Crystal  Space group  System  Functional  Result
Ta4Cr  -  (100) film, about 7 Å thick ({210} on the underlying cubic axes), with Hf for the outermost Ta  HSE06  near-Fermi-level density of states (DOS, window half-width ≈ 0.2 eV) 0.950 states/eV per atom
orthorhombic HfZr₂ (0 0 1) surface  Cmcm  12.7 Å film  GAM  near-Fermi-level density of states (DOS, window half-width ≈ 0.2 eV) 1.356 states/eV per atom
HfAuAg  -  (110) film, about 8 Å thick, with Cd for the outermost Ag  HISS  near-Fermi-level density of states (DOS, window half-width ≈ 0.2 eV) 0.480 states/eV per atom
rhombohedral YZrPSe  R3m  -  PBEsol  near-Fermi-level density of states (DOS, window half-width ≈ 0.2 eV) 0.295 states/eV per atom; avg. Fermi velocity v_F 3.478 10⁵ m/s
monoclinic RhNiCu₂ (0 1 0) surface  C2/m  7.7 Å film  HSE06  near-Fermi-level density of states (DOS, window half-width ≈ 0.2 eV) 0.225 states/eV per atom; spin polarisation in the vicinity of the Fermi level -9.61 %; highest spin magnetic moment among all atomic sites 1.344 μ_B
rock-salt thorium mononitride (0 0 1) surface  -  10.2 Å film  PBEsol  near-Fermi-level density of states (DOS, window half-width ≈ 0.2 eV) 0.574 states/eV per atom
tetragonal W₂MoGe₃Si₃ (1 1 0) surface  I4mm  4.6 Å film  r²SCAN  near-Fermi-level density of states (DOS, window half-width ≈ 0.2 eV) 0.524 states/eV per atom
tetragonal NbIr₈ (1 1 0) surface  I4/mmm  11.6 Å film  PBEsol  near-Fermi-level density of states (DOS, window half-width ≈ 0.2 eV) 1.119 states/eV per atom
SrMg4  I4/m  (110) surface, 15.2 Å film  PBEsol  near-Fermi-level density of states (DOS, window half-width ≈ 0.2 eV) 0.633 states/eV per atom
Pt5Ni  Cmmm  -  PBEsol  near-Fermi-level density of states (DOS, window half-width ≈ 0.2 eV) 1.642 states/eV per atom; spin polarisation in the vicinity of the Fermi level -28.94 %; highest spin magnetic moment among all atomic sites 0.713 μ_B
9R lithium (0001) surface  R3̄m  14.9 Å film  PBEsol  near-Fermi-level density of states (DOS, window half-width ≈ 0.2 eV) 0.523 states/eV per atom
monoclinic ZrMo₃C₂N₂  C2/m  -  HSE06  near-Fermi-level density of states (DOS, window half-width ≈ 0.2 eV) 0.135 states/eV per atom